At the rev-vdW-DF2 level, Zn₄NaP₃ (#166) shows a density ρ of 4.22 g cm⁻³ and a formation energy with respect to competing phases of -11 meV/atom.
According to r2SCAN meta-GGA, NiFeP₄ (#4) has a density ρ of 5.00 g cm⁻³ and an E_coh of 4.22 eV per atom.
At the DFT (PBEsol) level, Ru₃TaC (#221) shows a density ρ of 12.81 g cm⁻³ and a DOS at the Fermi level of 0.66 per eV per atom.
According to r²SCAN+rVV10, CaSrN (#160) has a density ρ of 2.98 g cm⁻³, a formation energy with respect to competing phases of 19 meV/atom, an E_coh of 3.79 eV per atom and a DOS at the Fermi level of 0.28 per eV per atom.
At the DFT (PBE) level, PtTh₂C₂ (#139) shows a density ρ of 12.36 g cm⁻³, a formation energy with respect to competing phases of 49 meV/atom, an E_coh of 7.36 eV per atom and a DOS at the Fermi level of 0.32 per eV per atom.
At the r²SCAN+U level, AlCoLa₂O₆ (#87) (spin-unpolarized) shows a density ρ of 6.99 g cm⁻³.
According to r2SCAN meta-GGA, AlTaCo₂ (#225) has a density ρ of 10.42 g cm⁻³, a formation energy with respect to competing phases of -102 meV/atom, an E_coh of 5.75 eV per atom and a DOS at the Fermi level of 0.19 per eV per atom.
According to r2SCAN meta-GGA, RuWTa₂ (#123) has a density ρ of 16.51 g cm⁻³, an E_coh of 7.87 eV per atom and a DOS at the Fermi level of 0.306 per eV per atom.
At the r2SCAN meta-GGA level, Pb₂Tl₂O₃ (#199) shows a density ρ of 7.30 g cm⁻³, a formation energy with respect to competing phases of 45 meV/atom and an E_coh of 3.57 eV per atom.
According to r2SCAN meta-GGA, CdZrB₂O₆ (#148) has a density ρ of 4.86 g cm⁻³, a formation energy with respect to competing phases of -4 meV/atom and an E_coh of 6.33 eV per atom.
According to r²SCAN+rVV10, BaCuS2 (P4/nmm) has a density ρ of 4.93 g cm⁻³, a formation energy with respect to competing phases of -20 meV/atom, an E_coh of 4.52 eV per atom and a DOS at the Fermi level of 0.41 per eV per atom.
At the r²SCAN+D4 level, lautite (CuAsS) shows a density ρ of 4.97 g cm⁻³ and a formation energy with respect to competing phases of -12 meV/atom. When CuAsS (lautite, Pna21) is measured, the density is 4.9 g/cm³ (measured).
According to r²SCAN+D4, HgSCN (#12) has a density ρ of 5.04 g cm⁻³ and a formation energy with respect to competing phases of 370 meV/atom. Experimentally, HgSCN (phase not stated) has a density of 5.318 g/cm³.
At the r²SCAN+rVV10 level, WAg₂S₄ (#121) shows a density ρ of 5.23 g cm⁻³, a formation energy with respect to competing phases of 106 meV/atom and an E_coh of 4.21 eV per atom.
At the r2SCAN meta-GGA level, BeSiP₂ (#122) shows a density ρ of 2.46 g cm⁻³, a formation energy with respect to competing phases of -153 meV/atom and an E_coh of 4.26 eV per atom.
At the r2SCAN meta-GGA level, Be₂RbF₅ (#155) shows a density ρ of 2.76 g cm⁻³ and a formation energy with respect to competing phases of 8 meV/atom.
At the r²SCAN+rVV10 level, Ga₂PbTe₄ (#82) shows a density ρ of 6.11 g cm⁻³, a formation energy with respect to competing phases of 61 meV/atom and an E_coh of 3.09 eV per atom.
According to r²SCAN+rVV10, BaSbS₂F (#7) has a density ρ of 4.44 g cm⁻³, a formation energy with respect to competing phases of 17 meV/atom and an E_coh of 4.40 eV per atom.
At the r2SCAN meta-GGA level, BiTlCa (#216) shows a density ρ of 7.24 g cm⁻³, a formation energy with respect to competing phases of 182 meV/atom and an E_coh of 2.59 eV per atom.
According to r2SCAN meta-GGA, Ga₂MgY₂ (#127) has a density ρ of 4.86 g cm⁻³, an E_coh of 3.76 eV per atom and a DOS at the Fermi level of 0.58 per eV per atom.
At the r²SCAN+rVV10 level, cinnabar (HgS) (P3121) shows a density ρ of 8.11 g cm⁻³, a formation energy with respect to competing phases of -158 meV/atom and an E_coh of 2.15 eV per atom. Measurements on it find a density of 8.1 g/cm³ (cinnabar). Measurements on HgS (phase not stated) find a cohesive energy of 398.3 kJ/mol (enthalpy of atomisation at 298 K).
At the r²SCAN+rVV10 level, CaLiP (#62) shows a density ρ of 2.29 g cm⁻³, a formation energy with respect to competing phases of -88 meV/atom and an E_coh of 3.67 eV per atom.
According to r²SCAN+rVV10, RuNiSb₂ (#11) has a density ρ of 9.46 g cm⁻³, a formation energy with respect to competing phases of 43 meV/atom, an E_coh of 4.50 eV per atom and a DOS at the Fermi level of 0.52 per eV per atom.
According to r2SCAN meta-GGA, ReLi₅N₄ (#59) has a density ρ of 4.28 g cm⁻³, a formation energy with respect to competing phases of -106 meV/atom and an E_coh of 4.25 eV per atom.
According to r2SCAN meta-GGA, Ti2InC (P63/mmc) has a density ρ of 6.15 g cm⁻³, a formation energy with respect to competing phases of -43 meV/atom, an E_coh of 5.64 eV per atom and a DOS at the Fermi level of 0.28 per eV per atom. Experimentally, Ti2InC (P63/mmc) has a density of 6.19 g/cm³ (X-ray diffraction).
According to r2SCAN meta-GGA, Nb₂BeO₄ (#6) has a density ρ of 5.80 g cm⁻³ and an E_coh of 6.56 eV per atom.
At the r²SCAN+rVV10 level, Rb2TiOCl4 (P4mm) shows a density ρ of 2.89 g cm⁻³, a formation energy with respect to competing phases of 38 meV/atom and an E_coh of 4.23 eV per atom.
At the DFT (PBE) level, YSb₇ (#221) shows a density ρ of 6.36 g cm⁻³, a formation energy with respect to competing phases of 135 meV/atom, an E_coh of 3.04 eV per atom and a DOS at the Fermi level of 0.57 per eV per atom.
At the r2SCAN meta-GGA level, Zr₃Y₂O₉ (#1) shows a density ρ of 5.61 g cm⁻³, a formation energy with respect to competing phases of 26 meV/atom and an E_coh of 7.43 eV per atom.
According to r²SCAN+rVV10, BeSr₂N₂ (#139) has a density ρ of 4.13 g cm⁻³, a formation energy with respect to competing phases of -36 meV/atom and an E_coh of 4.51 eV per atom.
According to r2SCAN meta-GGA, CaPdPb (P-62m) has a density ρ of 8.43 g cm⁻³, a formation energy with respect to competing phases of 6 meV/atom, an E_coh of 3.69 eV per atom and a DOS at the Fermi level of 0.48 per eV per atom.
According to DFT (PBEsol), Zn₂Na₂AsP (#187) has a density ρ of 3.80 g cm⁻³.